At the DD-r²SCANH level, Cr substituting for B in wurtzite BP (P63mc) (1 in 36) shows a calculated maximum gap around the Fermi energy of 0.330 eV, a calculated electronic gap between occupied and empty levels of 0.000 eV, a M_tot per cell of 3 Bohr magnetons and a largest local spin magnetic moment μ_spin of 2.933 Bohr magnetons. In experiments on undoped BP (zinc blende, F-43m), the band gap is 2.0 eV.
At the MS-B86bl level, Co2CuAgAl4 (C222) shows a V/N of 13 Å^3/atom.